Calculated properties

Within r²SCAN, Na_i in Ruddlesden–Popper Ba3Zr2O7 is found to have a volume that one added Na atom takes up of 8.0 Å³ and a change of the cell's net moment with one Na atom added of 0.00 μB.

Within r²SCAN, Na_i in silicon(IV) oxide (I-42d, #122) is found to have a volume that one added Na atom takes up of 7.8 Å³ and a change of the cell's net moment with one Na atom added of 0.00 μB.

Interstitial Na in Mg3CdTe4 (P-4m2) was studied in r2SCAN+rVV10, where its volume that one added Na atom takes up equals 22.2 Å³ and its change of the cell's net moment with one Na atom added equals 0.00 μB.

Within r²SCAN, Na_i in Cd4ZnO5 (R3m, #160) is found to have a volume that one added Na atom takes up of 27.7 Å³ and a change of the cell's net moment with one Na atom added of 0.00 μB.